Computed values

| crystal | symmetry | case | theory | remark | result |
|---|---|---|---|---|---|
| ScCu$_3$In$_2$O$_6$ | C2/m | (001) in-plane biaxial strain of +1.6% | PBEsol | - | lattice parameter along the a axis 5.775 Å; b-axis length 10.01 Å; lattice parameter c 5.991 Å; D$_{calc}$ 5.684 g/cc; average nearest-neighbour interatomic distance 1.908 Å; shortest O–X distance (X in the first shell) 1.818 Å |
| ordered Cd$_{0.5}$Zn$_{0.5}$SiO$_3$ | R3 | - | PBEsol | - | lattice parameter along the a axis 4.840 Å; lattice parameter c 14.50 Å; D$_{calc}$ 5.586 g/cc; average nearest-neighbour interatomic distance 1.842 Å |
| ordered Sc$_{0.6}$In$_{0.2}$Al$_{0.2}$N | Cm | using the Sc$_3$GaAlN$_5$ cell parameters | PBE | - | theoretical minimum direct band gap 1.408 eV |
| α′-Ag$_3$In | - | (110) in-plane biaxial strain of +0.5% | PBEsol | without LO-TO splitting | highest Γ-point phonon frequency 156 cm-1 |
| PbSnO$_2$ | - | two-dimensional crystal, +1.5% uniaxial strain along the shortest lattice vector, other dimensions fixed | HSE06 | doubtful | VBM depth below vacuum 6.29 eV |
| ordered Zn$_{0.5}$Cd$_{0.5}$Se$_{0.5}$Te$_{0.5}$ | P3m1 | - | PET-OMAD-S (machine-learned potential) | - | mean atomic volume 28.1 Å³/atom |
| Ge5SiN8 | I-4 | -1.5% biaxial strain in the (100) plane | PBEsol | - | theoretical minimum direct band gap 2.380 eV |
| Co3Ni3Sn4S4 | Cm | -0.8% biaxial strain in the (001) plane | PET-OMat-S (machine-learned potential) | - | strain energy 0.969 meV atom⁻¹; avg. in-plane stress (+ = tension) -1.224 GPa |